r²SCAN on HSE06 geometries gives P on Si's site next to a vacancy of C in 3C-SiC (F-43m) (3C polytype, charge +2, spin 1/2, about C3v symmetry, nucleus: C with 4 Si at 1.84 to 1.91 Å, 4.87 Å from the atom with the most spin, mean of 3 alike) a net spin on the atom (in its Voronoi cell) of 0.032 electrons. r²SCAN on HSE06 geometries gives a S–Sr defect pair (S_O–Sr_Hf) in m-hafnium dioxide (charge +1, spin 1/2, on the O site with 3 Hf at a mean 2.08 Å, about C1 symmetry, nucleus: Hf with 6 O at 2.02 to 2.21 Å and 1 S at 2.49 Å, 2.49 Å from the atom with the most spin) (remark: this charge is never the stable one) a net spin on the atom (in its Voronoi cell) of 0.001 electrons.